| compound | symmetry | system | theory | remark | result |
|---|---|---|---|---|---|
| gaseous RuH(CO)3 | - | name: tricarbonylhydridoruthenium | binary-encounter-Bethe (BEB) theory on Hartree-Fock orbitals with an ωB97M-V threshold | not checked against measurements; Hartree-Fock's electronic state may differ from DFT's | electron-impact total ionization cross section (TICS) at 70 eV 12.7 Å²; electron-impact total ionization cross section (TICS) at 100 eV 13.0 Å²; electron-impact total ionization cross section (TICS) at 200 eV 11.0 Å²; electron-impact total ionization cross section (TICS) at 500 eV 6.87 Å²; electron-impact total ionization cross section (TICS) at 1000 eV 4.27 Å² |
| dissociative ionization of gas-phase SO₂Cl₂ by electron impact to give SO₂Cl⁺ + Cl + 2e⁻ | - | - | ωB97M-V//ωB97X-D3(BJ) | not checked against measurements | thermochemical threshold at 0 K 12.47 eV |
| amorphous In-Ga oxide (In:Ga = 2:1) | - | Ga atom (bonded to 5 O; 3.15 Å from the defect) at an O vacancy (charge +2; the missing O was bonded to 3 In and 1 Ga; nearest metals In at 2.1 Å, Ga at 2.1 Å, In at 2.4 Å, In at 2.7 Å and Ga at 3.1 Å) | r²SCAN | such values missed their lab check; a learned potential made the glass | ⁷¹Ga quadrupolar coupling constant C_Q -22.6 MHz; electric-field-gradient (EFG) asymmetry η 0.64 |
| gas-phase reaction SnCl3(NEt2) → SnCl3 + NEt2 | - | - | a collision-limit estimate on r2SCAN-D4//PBE0-D3(BJ) | not checked against measurements | upper-limit estimate of log10(k∞ / s⁻¹) at T = 200 °C -4.1; upper-limit estimate of log10(k∞ / s⁻¹) at T = 300 °C 0.1; upper-limit estimate of log10(k∞ / s⁻¹) at T = 400 °C 3.0 |
| a-SiO₂ with 4.1 F/nm² | - | RuO4 adsorbed, 1.45 nm² slab cell, gas phase at 10 Pa | transition-state theory on rev-vdW-DF2//r2SCAN+rVV10 | not checked against measurements; one patch of a glass that a learned potential made; the slab has a lower form | log10 of the equilibrium fractional coverage of the molecular (non-dissociated) precursor state at 250 °C, ignoring its reactions -8.2 |
| CH₃CH* → CH₃C* + H* step on the Si-terminated PtSi(011) slab (axes b < a < c) | - | - | harmonic transition-state theory on r2SCAN+rVV10//rev-vdW-DF2 | the same calculation in rev-vdW-DF2 missed its lab check on barriers | log10(kf/s⁻¹) at 200 °C -2.8; log10(kf/s⁻¹) at 300 °C 0.0; log10(kf/s⁻¹) at 400 °C 2.0 |
| amorphous Si3N4 with 4.3 NH2 and 4.3 NH per nm² | - | Hf(NO3)4 adsorbed, 1.16 nm² cell | transition-state theory on optB88-vdW//r2SCAN+rVV10 | not checked against measurements; one patch of a glass that a learned potential made; the slab has a lower form | Arrhenius activation energy of molecular desorption at 250 °C 1.77 eV; base-10 logarithm of the rate constant for desorption of the intact molecule in s⁻¹ at 150 °C -1.5; base-10 logarithm of the rate constant for desorption of the intact molecule in s⁻¹ at 250 °C 2.6; base-10 logarithm of the rate constant for desorption of the intact molecule in s⁻¹ at 350 °C 5.3; base-10 logarithm of the rate constant for desorption of the intact molecule in s⁻¹ at 450 °C 7.2 |
| gas-phase dissociative electron attachment e⁻ + tBuCOOH → CH3C(CH2)(CH3)C(O)OH + H⁻ | - | parent molecule: pivalic acid | ωB97M-V//ωB97X-D3(BJ) | not checked against measurements | thermochemical threshold at 0 K 3.58 eV |
| unpassivated a-Al₂O₃ slab without adsorbates | - | reaction O-[C4H12NSi]* + HfCl4 → O-HfCl3* + [C4H12NSi]Cl* at a full inhibitor layer of (dimethylamino)trimethylsilane (bound by SiMe3(NMe2) → SiC4H12N* + CH3*; 0.9 per nm²), lateral cell area: 1.11 nm² | HSE06-D3(BJ)//r2SCAN+rVV10 | not checked against measurements; one patch of a glass that a learned potential made | ΔE, separated reactants → adsorbed products -1.42 eV |
| 4H-SiC | P6₃mc | rhodium on the carbon site, 4H, C(k) site, q = +1, defect concentration 1×10²⁰ cm⁻³, free-carrier scattering neglected, directionally averaged | r2SCAN + T-matrix and Boltzmann transport | this method missed its lab check on dopants that give free carriers; the defect's scattering is probably a little low | lattice thermal conductivity suppression (1 − κL/κL,0) at room temperature 70 %; 1/κ_defective − 1/κ_pristine at room temperature 5.3 m K/kW |
| gaseous RuBr2(CO) | - | name: dibromo(carbonyl)ruthenium | ωB97M-V//ωB97X-D3(BJ) | - | energy of the relaxed anion relative to the anion at the neutral geometry -0.12 eV |
| CoCp(CO)2 adsorbed on TiN(111), with a full layer of O in the places of the next N | - | coverage 1.08 per nm², intact | vdW-DF2 | not checked against measurements; an idealized termination | adsorbate binding energy Eb (more negative = stronger binding) -0.58 eV |
| H₂O(ad) + O(ad) → 2 OH(ad) on CoSi₂(111) (Si termination) | - | - | harmonic transition-state theory on r2SCAN+rVV10//rev-vdW-DF2 | the same calculation in rev-vdW-DF2 missed its lab check on barriers; a lower minimum than the products' lies just after the saddle; no saddle, as the path falls straight to the products | 300 °C reverse rate constant per site at unit coverages, log10(k/s⁻¹) 2.8 |
| clean Mo(100) surface after uptake of 20.2 Cl atoms/nm² | - | removal of one surface atom as MoCl(g), lateral cell area of 0.79 nm² | RPBE//r2SCAN+rVV10 | not checked against measurements; a rebuilt layer, which a real surface needn't reach; an upper bound; its electronic state is in doubt | ΔE_removal at the most favorable site found, with any ligands drawn from the surface 3.30 eV |
| aqueous Si(OSiH₃)(NH₂)₂-NHSiH₃ + HF + H₃O⁺ reaction (Si–N cleavage, silicon oxynitride cluster model) | - | microsolvated by 3 additional H2O, c(preassociated etchant) = 1 mol/L, associative path | ωB97M-V/SMD//B3LYP-D4 | this method missed its lab check | electronic energy of INT3 (adduct) relative to the separated reactants -185.9 kJ mol⁻¹; electronic energy of the fourth saddle point (hydrogen transfer) measured from the separated-reactant limit -161.9 kJ mol⁻¹; ΔE(INT4, adduct) vs. separated reactants -167.2 kJ mol⁻¹; electronic energy of the fifth transition state relative to the separated reactants (2 H transfers) -159.3 kJ/mol; electronic energy change from the separated reactants to the fifth intermediate (an adduct) -229.7 kJ mol⁻¹; electronic energy of the sixth transition state relative to the separated reactants (Si-N breaks) -194.7 kJ/mol |
| a-InGaZnO₄ (low density, 5.53 g/cc) | - | O atom (bonded to 1 In and 3 Zn at 1.91 to 2.14 Å), non-defective cell, melt-quench realization 1 | LAK on r2SCAN geometries | such values missed their lab check; a learned potential made the glass; the sign means little, as η is near 1 | oxygen-17 quadrupolar coupling C_Q 2.34 MHz |
| gas-phase dissociative electron attachment e⁻ + SiH2Me → SiH2⁻ + CH3 | - | - | r2SCAN-D4//ωB97X-D3(BJ) | not checked against measurements | thermochemical threshold at 0 K 1.54 eV |
| an adlayer of atomic I on Co/Si-terminated CoSi(100) | - | 1.17 nm² cell | rev-vdW-DF2 | - | Φ at 6.0 adsorbates per nm² 5.14 eV; q_Bader per adsorbate (average, 6.0 nm⁻²) -0.23 e; Φ at 6.8 adsorbates per nm² 5.13 eV; q_Bader per adsorbate (average, 6.8 nm⁻²) -0.22 e; Φ at 8.5 adsorbates per nm² 5.11 eV; q_Bader per adsorbate (average, 8.5 nm⁻²) -0.20 e |
| an isolated pair of neutral Co and Au atoms | - | lowest electronic state found, relative to the separate atoms | scalar-relativistic LDA | not checked against measurements | interatomic potential at 0.8 Å 431.1 eV; interatomic potential at 0.9 Å 256.3 eV; interatomic potential at 1 Å 156.8 eV; interatomic potential at 1.1 Å 97.52 eV; interatomic potential at 1.2 Å 60.90 eV; interatomic potential at 1.3 Å 37.54 eV |
| Si + Os system (two neutral atoms in free space) | - | zero of energy at infinitely separated atoms, lowest electronic state obtained | scalar-relativistic ωB97M-V | not checked against measurements; lacks spin-orbit coupling, which matters here | interatomic potential at 0.9 Å 186.7 eV; interatomic potential at 1 Å 115.7 eV; interatomic potential at 1.1 Å 71.82 eV; interatomic potential at 1.2 Å 44.60 eV; interatomic potential at 1.3 Å 27.45 eV; interatomic potential at 1.4 Å 15.97 eV |
| short-circuited TaN(111)/wz-ZnO(0001)/TaN(111) heterostructure with each electrode terminated by its N plane | - | 8 cation layers thick, TaN (NaCl structure) strained to the film's in-plane lattice, single-domain state, abrupt interfaces, layer 1 on the negative bound-charge side | r2SCAN+rVV10 | not checked against measurements; an electrode reconstructed | layer-resolved density of states at EF for cation layer 7 0.0048 per eV per cation; layer-resolved density of states at EF for cation layer 8 0.041 per eV per cation |
| gas-phase dissociative ionization e⁻ + InH2(OMe) → InH(OMe)⁺ + H + 2 e⁻ | - | - | CCSD(T)//ωB97X-D3(BJ) | not checked against measurements | thermochemical threshold at 0 K 9.94 eV |
| amorphous phase of In-Ga-Zn-O with 3:1:1 cation stoichiometry | - | O atom (bonded to 3 In and 1 Ga; to 2 In and 1 Ga without the defect; 2.88 Å from the defect) at interstitial H (charge -1; as a hydroxyl; nearest metals In at 2.7 Å, In at 2.7 Å, In at 2.9 Å, In at 3.0 Å and Ga at 3.0 Å) | r²SCAN | such values missed their lab check; a learned potential made the glass; metals trap two of the electrons, and in HSE06 such forms are almost never as stable as charge +1 | oxygen-17 quadrupolar coupling C_Q 2.41 MHz; electric-field-gradient (EFG) asymmetry η 0.58 |
| gas-phase reaction WF6 → WF5 + F | - | - | CCSD(T)//PBE0-D3(BJ) | - | 298 K enthalpy of reaction 492.7 kJ mol⁻¹ |